| Formula | Space group | Functional | Formation energy [eV per atom] |
|---|---|---|---|
| monoclinic InZn3Cu3 | P21/m, No. 11 | DFT (r2SCAN) | -0.08 |
| GaCrMoTe4 | R3m | r²SCAN+rVV10 | -0.31 |
| trigonal In3Y2N5 | P3m1, No. 156 | DFT (r2SCAN) | -0.81 |
| monoclinic FeCa2GeO6 | P21/c, No. 14 | DFT (r2SCAN) | -2.34 |
| monoclinic HfFeMnN3 | Pm, No. 6 | DFT (r2SCAN) | -0.91 |
| monoclinic Ni3BiO6 | C2, No. 5 | r²SCAN+U+rVV10 | -0.96 |
| monoclinic Ti3SiO8 | P21/m, No. 11 | r²SCAN+U | -3.17 |
| hexagonal YNaGe | P63/mmc, No. 194 | DFT (r2SCAN) | -0.63 |